DFT results

monoclinic hafnium oxide, Ti–vacancy complex (Ti(Hf)–V(O)), O site with 4 Hf ligands, mean bond length 2.20 Å, net spin moment 1 μB when the charge is -1 and 2 μB when it is -2; HSE06 hybrid DFT (remark: the host also self-traps holes; such energies were too low in their lab check); vertical emission energy if radiative (hole capture at charge -2) 4.37 eV